First-principles data

Pt2Pd2Ni5 (C2/m)
functional: N12
mean density of states in a window of roughly ±0.2 eV centred on EF: 1.588 states/eV per atom
spin polarisation of the electronic states near the Fermi level: -63.44 %
largest local spin magnetic moment μ_spin: 0.690 μ_B

Te4 V1(100) surface (P4/mcc, tetragonal), 19.1 Å film
functional: DFT (r2SCAN)
work function φ: 4.8 eV

TaCoCuAl (F-43m)
functional: HISS+SOC
calculated smallest direct gap: 1.248 eV

Zr3TiW2Si4 (Amm2)
functional: DFT (r2SCAN)
mean density of states in a window of roughly ±0.4 eV centred on EF: 0.367 states/eV per atom
Voigt–Reuss–Hill shear modulus: 115.7 GPa
VRH Young's modulus: 286.4 GPa
ΔE_mix vs. P4/mbm Ti₂WSi₂ and P4/mbm Zr₂WSi₂: 19.90 meV/atom
polycrystalline Poisson's ratio ν (Hill average): 0.237
aggregate compressional wave velocity VP: 6.451 km/s

In1 Ir1 Rh1 Ti1 (I4̄m2, tetragonal), tin dopant on an indium site, 1 in 8
functional: DFT-LDA
remark: doubtful: it includes the strain energy of another functional's geometry
substitutional energy: -0.2 eV

Si3 Zr5 (P3̄1m, trigonal), germanium dopant on a silicon site, 1 in 18
functional: PET-OMat-S (machine-learned potential)
substitutional energy: 0.0 eV

Mg1 Rh2, film, in (101̄0) orientation,, about 13 Å thick, with In for the outermost Mg
functional: DFT (r2SCAN)
calculated band-gap energy: 0.0 eV

Cu1 Ge1 P1 Se1 (R3m, rhombohedral)
functional: DFT (PBEsol)
mean density of states in a window of roughly ±0.4 eV centred on EF: 0.213 states/eV per atom

Se1 Te2 (P6₃mc, hexagonal), nanosheet, 2 layers
functional: r2SCAN+D4
remark: doubtful
conduction band minimum below the vacuum level: 5.3 eV

B4 Ta3 (Immm, orthorhombic)
functional: DFT (r2SCAN)
mean density of states in a window of roughly ±0.4 eV centred on EF: 0.258 states/eV per atom

Ag3 Cu4 (R3̄m, rhombohedral)
functional: EAM (force field)
Voigt–Reuss–Hill shear modulus: 45.75 GPa
VRH Young's modulus: 123.7 GPa
elastic stiffness constant C11: 239.6 GPa
elastic stiffness constant C12: 117.0 GPa
elastic stiffness constant C13: 88.71 GPa
elastic stiffness constant C33: 199.5 GPa

Al1 Nb1 W6 (C2/m, monoclinic)
functional: AM05
mean density of states in a window of roughly ±0.4 eV centred on EF: 0.635 states/eV per atom

Sb5Se8 (F-43m), (001) surface, 5.8 Å film
functional: DFT (r2SCAN)
mean density of states in a window of roughly ±0.2 eV centred on EF: 0.351 states/eV per atom

CrAu8 (I4/mmm), Pt substituting for Au (next to 10 Au and 2 Cr), 1 in 24
functional: DFT (r2SCAN)
substitutional energy: -0.1 eV

Sc5RhGa4 (P4/mmm), (101) surface, 12.9 Å film
functional: GAM
remark: doubtful
mean density of states in a window of roughly ±0.2 eV centred on EF: 0.591 states/eV per atom

Al1 Ni1 Sc1(101̄0) surface (P6̄2m, hexagonal), 17.7 Å film
functional: DFT (PBEsol)
surface energy per unit area: 2.0 J/m2